DFT results

crystal  space group  system  functional  calculated bandgap [eV]  measured
scheelite ErCrO4  -  -  PBEsol  0.00  -
monoclinic Mg5 O6 V1  C2/m, No. 12  (010) slab, 13.4 Å film  mBEEF  0.00  -
orthorhombic C1 Li1 N1  Pnma, No. 62  -  HSE06  7.48  -
Mg4NiO5  C2/m  (100) surface, 4.3 Å film  PBEsol+SOC  0.00  -
tetragonal La1 O1 P1 Zn1  P4/nmm, No. 129  (101) slab, 7.3 Å film  HSEsol+SOC  1.94  bulk La1 O1 P1 Zn1 (P4/nmm): band gap = 1.5 eV (approximate)
Ag4 Au1 Sn1  -  film with its surfaces parallel to the (010) planes, about 9 Å thick (on the ordered crystal's own axes), with Sb for the outermost Sn  HSEsol  0.00  -
trigonal Au1 Cu1 Pd2 Sn4  P-3m1, No. 164  (11-20) slab, 10.3 Å film  HSE06  0.00  -
Be4Hg2Zn2Te5Se3  Cm  -  r2SCAN  0.94  -
hexagonal Ba1 Ir1  P63/mmc, No. 194  (11-20) slab, 5.3 Å film  r²SCAN+SOC  0.00  -
monoclinic Al1 Ga1 In2 S6  C2/c, No. 15  (010) slab, 7.8 Å film  HSE06  1.97  -
Au3In2Bi  Cmcm  -  GAM  0.00  -
monoclinic Nb1 O6 Sc1 Sr2  P21/c, No. 14  (010) slab, 5.7 Å film  r2SCAN  3.63  -
Ag6 Al1  -  film with its surfaces parallel to the (101) planes, about 9 Å thick ({771} on the underlying cubic axes), with Zn for the outermost Ag  HSE06  0.00  -
tetragonal Hf1 O6 Sr2 Zr1  P4/m, No. 83  -  LDA  3.45  -
monoclinic Mg2 O8 Si3  C2/m, No. 12  (110) slab, 14.2 Å film  PBEsol+D3(BJ)  4.37  -
wurtzite-stannite Ag2HgGeS4  -  -  MS0  0.61  -
orthorhombic Au2 Ca1 Se4 Si1  I222, No. 23  -  PBEsol  0.83  -
MnPd3Al4  P4/mmm  (110) surface, 4.2 Å film  HSE12  0.00  -
Al5 Ni2  -  film with its surfaces parallel to the (001) planes, about 10 Å thick, with Ti for the outermost Al  HISS  0.00  -
triclinic Nb3 O10 V1  P1, No. 1  -  LDA+U  1.74  -
rhombohedral Be1 Cs4 P2  R-3m, No. 166  (11-20) slab, 9.0 Å film  HLE17  0.77  -
orthorhombic Mg2 S2 Se1 Zn1  Cmc21, No. 36  (110) slab, 12.0 Å film  HSE06  3.96  -
monoclinic Cu6 Ni1 Sc2  C2/m, No. 12  (100) slab, 10.9 Å film  HSE06  0.00  -
monoclinic Ba1 Ca8 Sr4  C2/m, No. 12  -  PBEsol  0.00  -